DFT results

crystal; space group; system; theory; remark; formation energy E_f [eV]
In4GaAlN6; P3m1; neutral Ga-on-In antisite (site 4 of 4), 36-atom cell, from the pure elements; WC; doubtful: it includes the strain energy of another functional's geometry; -1.3
ordered CdS0.5Se0.5; R-3m, no. 166; point defect V_S (q = 0), 28 atoms per supercell, pure elements as reference; SevenNet-0 (machine-learned potential); -; 1.4
ordered GaTe0.5Se0.5; -; point defect Se_Te (q = 0) in a sheet, 36 atoms per supercell, pure elements as reference; DFT (LDA); doubtful: it includes the strain energy of another functional's geometry; -0.5
ordered MoS1.5Se0.5; P3m1, no. 156; point defect V_S (q = 0) (site 2 of 3), 24 atoms per supercell, pure elements as reference; LAK; doubtful: it includes the strain energy of another functional's geometry; 2.7